| Crystal | Space group | System | Method | Remark | Result |
|---|---|---|---|---|---|
| Sr2Ca2MgCdP4 | Cm | - | DFT (r2SCAN) | - | formation enthalpy -1.19 eV/atom |
| tetragonal AlBaGa<sub>3</sub> | I4mm | (100) surface plane, film 11.4 angstroms in thickness | r2SCAN+SOC | doubtful | mean density of states in a window of roughly ±0.2 eV centred on E<sub>F</sub> 0.457 states/eV per atom |
| rhombohedral BC<sub>2</sub>V<sub>6</sub> | R-3 | - | RPA@r2SCAN | - | formation enthalpy -0.39 eV/atom |
| tetragonal AgAu<sub>4</sub>Dy | I-4m2 | - | DFT (r2SCAN) | - | mean density of states in a window of roughly ±0.4 eV centred on E<sub>F</sub> 1.038 states/eV per atom; spin polarization ratio near the Fermi energy -57.20 %; largest atomic spin magnetic moment 4.552 μ_B |
| rhombohedral Cu<sub>2</sub>NiSn<sub>4</sub> | R-3m | - | DFT (r2SCAN) | - | mean density of states in a window of roughly ±0.4 eV centred on E<sub>F</sub> 0.383 states/eV per atom |
| RuPtP | F-43m | (110) surface, 11.8 Å film | DFT (r2SCAN) | - | surface formation energy 1.82 J m⁻² |
| orthorhombic AuO<sub>3</sub>Ra<sub>2</sub> | Immm | (100) surface plane, film 7.7 angstroms in thickness | BEEF-vdW | doubtful: it includes the strain energy of another functional's geometry | surface formation energy 0.77 J m⁻² |
| cubic GeMo | P2<sub>1</sub>3 | - | optB88-vdW | - | volume per atom 15.8 A^3/atom |
| monoclinic ordered Sn<sub>0.4</sub>Ge<sub>0.6</sub>Se<sub>0.8</sub>Te<sub>0.2</sub> | Cm | - | r2SCAN+SOC | doubtful | conduction-band effective mass 0.19 m_e |
| tetragonal GeNbO<sub>6</sub>Sc | P4<sub>2</sub>nm | neutral Ge monovacancy (VGe), periodic cell with 36 atoms | r2SCAN+D3(BJ)-ATM | - | net spin magnetization integrated over the cell 4 μ_B; largest atomic spin magnetic moment 0.775 μ_B |
| monoclinic MoPtSe<sub>6</sub>Sn | Cm | - | vdW-DF2 | - | mean density of states in a window of roughly ±0.4 eV centred on E<sub>F</sub> 0.484 states/eV per atom |
| monoclinic ordered Ta<sub>0.6</sub>Nb<sub>0.4</sub>W | P2/m | (110) surface plane, film 4.7 angstroms in thickness | DFT (r2SCAN) | - | mean density of states in a window of roughly ±0.2 eV centred on E<sub>F</sub> 0.892 states/eV per atom |